formula	symmetry	system	method	remark	result
orthorhombic Br2 Cl2 Cs1 Li2 Rb1	#38	-	r2SCAN	-	highest phonon frequency at q = 0 for the cell used in the calculation 351.1 cm^-1
tetragonal Fe2 Ni1 W1	#123	at p = 2.5 GPa	MACE-MPA-0 (machine-learned potential)	without LO-TO splitting	maximum zone-center phonon frequency (no LO-TO splitting) 257 cm^-1
trigonal Hf1 Se2 Te2 Zr1	#164	-	optB88-vdW	-	volume per atom 29 Å3/atom
BaCu2P4	Fddd	-	PBEsol	-	volume per atom 20 Å3/atom
Mg2Y3Hf	P4/mmm	-	r2SCAN	-	DOS near E<sub>F</sub> (about ±0.2 eV) 0.801 states/eV per atom
Pd4CuAl3	P4/mmm	-	r2SCAN	-	unit-cell edge length a 3.031 Å; length of lattice vector c 12.11 Å; crystal density 8.511 g/cm^3; average nearest-neighbor distance 2.605 Å
tetragonal Ge1 Mo2	#139	-	BEEF-vdW	-	DOS near E<sub>F</sub> (about ±0.2 eV) 0.686 states/eV per atom; ⟨v<sub>F</sub>⟩ 4.330 10⁵ m/s; ħω_p (directional average) 5.191 eV; ħω_p,ab 5.157 eV; Drude plasma frequency for light polarized along c 5.258 eV; bulk resistivity × MFP, directional mean 9.626 10⁻¹⁶ Ω m²
3R-niobium diselenide	-	ε_[11-20] = -0.5%, uniaxial	optB88-vdW	-	lowest optical phonon frequency at Γ (imaginary shown as negative) 126.7 cm^-1
orthorhombic Cd2 Mg1 Se6 Zn3	#25	-	r2SCAN	-	harmonic mean of the directional hole effective masses 0.362 m_e
orthorhombic Al1 B4 N5	#44	(001) plane strained biaxially by -1%	r2SCAN	-	volume per atom 7 Å3/atom
Ba2Au2Sn	Immm	+3% biaxial strain in the (100) plane	PBEsol	-	lowest optical phonon frequency at Γ (imaginary shown as negative) 49.05 cm^-1
trigonal F6 La1 Pb1 Rb1	#143	-	SevenNet-0 (machine-learned potential)	-	lowest optical phonon frequency at Γ (imaginary shown as negative) 35.13 cm^-1